Within r²SCAN, Zr3TiZn8 (P3m1) is found to have a Zr 4d electron count per atom (filled states) of 3.6, an occupied Zr 4d band center relative to the Fermi level of -1.66 eV, a Ti 3d electron count per atom (filled states) of 3.1, an occupied Ti 3d band center relative to the Fermi level of -1.15 eV, a Zn 3d electron count per atom (filled states) of 9.9 and an occupied Zn 3d band center relative to the Fermi level of -7.40 eV. Within r²SCAN+U, ZnCeB₅O₁₀ (P2₁/c) is found to have a B 2p electron count per atom (filled states) of 1.1, a band center ε_2p − E_VBM of occupied B states of -7.77 eV, an O 2p electron count per atom (filled states) of 4.9 and a band center ε_2p − E_VBM of occupied O states of -5.60 eV.